First-principles data

## monoclinic CsHg2Br5 (space group P21/m)
r2SCAN+rVV10 results
average on-site force constant of Cs: 20 N/m
average on-site force constant of Hg: 104 N/m
average on-site force constant of Br: 60 N/m

## antiperovskite Nd3InN (space group Pm-3m)
r²SCAN results
average on-site force constant of Nd: 100 N/m
average on-site force constant of In: 59 N/m
average on-site force constant of N: 108 N/m

## orthorhombic Ag2MgGeS4 (space group Pmn21)
r²SCAN results
average on-site force constant of Ag: 47 N/m
average on-site force constant of Mg: 99 N/m
average on-site force constant of Ge: 250 N/m
average on-site force constant of S: 138 N/m

## tetragonal ordered Ge0.5Si0.5O2 (space group I-4)
r²SCAN results
average on-site force constant of Ge: 646 N/m
average on-site force constant of Si: 759 N/m
average on-site force constant of O: 367 N/m

## BiRhS (space group P213)
r²SCAN results
average on-site force constant of Bi: 183 N/m
average on-site force constant of Rh: 196 N/m
average on-site force constant of S: 145 N/m

## cubic Y2Zr2O7 (space group Fd-3m)
r²SCAN results
average on-site force constant of Y: 156 N/m
average on-site force constant of Zr: 353 N/m
average on-site force constant of O: 188 N/m

## WMoSeS3 (space group P3m1)
r2SCAN+rVV10 results
average on-site force constant of W: 430 N/m
average on-site force constant of Mo: 399 N/m
average on-site force constant of Se: 204 N/m
average on-site force constant of S: 216 N/m

## triclinic MgW4O12 (space group P1)
r2SCAN+U results
average on-site force constant of Mg: 104 N/m
average on-site force constant of W: 598 N/m
average on-site force constant of O: 241 N/m

## hexagonal Tb(OH)3
r²SCAN results
average on-site force constant of Tb: 244 N/m
average on-site force constant of O: 375 N/m
average on-site force constant of H: 285 N/m

## fluorite CdF2 (space group Fm-3m)
r²SCAN results
average on-site force constant of Cd: 141 N/m
average on-site force constant of F: 91 N/m

## cubic Ba2BiFeO6 (space group Fm-3m)
r2SCAN+U results
average on-site force constant of Ba: 103 N/m
average on-site force constant of Bi: 437 N/m
average on-site force constant of Fe: 188 N/m
average on-site force constant of O: 126 N/m

## hexagonal Ba3Ca3As4P2 (space group P-62m)
r2SCAN+rVV10 results
average on-site force constant of Ba: 89 N/m
average on-site force constant of Ca: 59 N/m
average on-site force constant of As: 97 N/m
average on-site force constant of P: 84 N/m

## olivine Mn2GeS4
r²SCAN results
average on-site force constant of Mn: 69 N/m
average on-site force constant of Ge: 256 N/m
average on-site force constant of S: 129 N/m

## monoclinic ordered SnSe0.25S0.75 (space group Pm)
r2SCAN+rVV10 results
average on-site force constant of Sn: 81 N/m
average on-site force constant of Se: 85 N/m
average on-site force constant of S: 84 N/m

## monoclinic TmCuW2O8 (space group P2/c)
r²SCAN results
average on-site force constant of Tm: 211 N/m
average on-site force constant of Cu: 59 N/m
average on-site force constant of W: 743 N/m
average on-site force constant of O: 248 N/m

## LiScPdGe (space group F-43m)
r²SCAN results
average on-site force constant of Li: 54 N/m
average on-site force constant of Sc: 144 N/m
average on-site force constant of Pd: 104 N/m
average on-site force constant of Ge: 113 N/m

## La3BeSbS7 (space group P63)
r²SCAN results
average on-site force constant of La: 104 N/m
average on-site force constant of Be: 101 N/m
average on-site force constant of Sb: 160 N/m
average on-site force constant of S: 94 N/m

## CrSnF4 (space group C2/c)
r2SCAN+U results
average on-site force constant of Cr: 225 N/m
average on-site force constant of Sn: 152 N/m
average on-site force constant of F: 96 N/m

## Na2Al(OH)4Cl (space group P4/nmm)
r²SCAN results
average on-site force constant of Na: 46 N/m
average on-site force constant of Al: 477 N/m
average on-site force constant of O: 409 N/m
average on-site force constant of H: 276 N/m
average on-site force constant of Cl: 40 N/m

## orthorhombic Ca2MnO3 (space group Immm)
r2SCAN+U results
average on-site force constant of Ca: 166 N/m
average on-site force constant of Mn: 97 N/m
average on-site force constant of O: 124 N/m

## rhombohedral BaB2O4 (space group R3c)
r²SCAN results
average on-site force constant of Ba: 100 N/m
average on-site force constant of B: 650 N/m
average on-site force constant of O: 385 N/m

## monoclinic SnVO2 (space group C2/m)
r2SCAN+U results
average on-site force constant of Sn: 98 N/m
average on-site force constant of V: 257 N/m
average on-site force constant of O: 161 N/m

## triclinic In2(C2O4)(SeO3)2·4H2O (space group P-1)
r2SCAN+rVV10 results
average on-site force constant of In: 254 N/m
average on-site force constant of H: 251 N/m
average on-site force constant of C: 886 N/m
average on-site force constant of Se: 557 N/m
average on-site force constant of O: 385 N/m

## rhombohedral CoZrF6 (space group R-3)
r2SCAN+U results
average on-site force constant of Co: 207 N/m
average on-site force constant of Zr: 470 N/m
average on-site force constant of F: 123 N/m

## sillenite Bi12TiO20
r²SCAN results
average on-site force constant of Bi: 219 N/m
average on-site force constant of Ti: 526 N/m
average on-site force constant of O: 151 N/m

## tetragonal ordered GaSb0.75As0.25 (space group I-42m)
r2SCAN+rVV10 results
average on-site force constant of Ga: 135 N/m
average on-site force constant of Sb: 159 N/m
average on-site force constant of As: 164 N/m

## Cu(NO3)2 (space group P-1)
r2SCAN+rVV10 results
average on-site force constant of Cu: 184 N/m
average on-site force constant of N: 901 N/m
average on-site force constant of O: 386 N/m

## half-Heusler ErPdSb
r²SCAN results
average on-site force constant of Er: 131 N/m
average on-site force constant of Pd: 101 N/m
average on-site force constant of Sb: 131 N/m

## triclinic BaGa2SiSe6 (space group P1)
r2SCAN+rVV10 results
average on-site force constant of Ba: 28 N/m
average on-site force constant of Ga: 165 N/m
average on-site force constant of Si: 256 N/m
average on-site force constant of Se: 130 N/m

## Sr7CaPd2O12 (space group R32)
r²SCAN results
average on-site force constant of Sr: 126 N/m
average on-site force constant of Ca: 171 N/m
average on-site force constant of Pd: 546 N/m
average on-site force constant of O: 148 N/m

## tetragonal Mn(AsF6)2 (space group I-42d)
r2SCAN+U results
average on-site force constant of Mn: 121 N/m
average on-site force constant of As: 832 N/m
average on-site force constant of F: 190 N/m

## trigonal Er2O2Se (space group P-3m1)
r²SCAN results
average on-site force constant of Er: 219 N/m
average on-site force constant of O: 175 N/m
average on-site force constant of Se: 123 N/m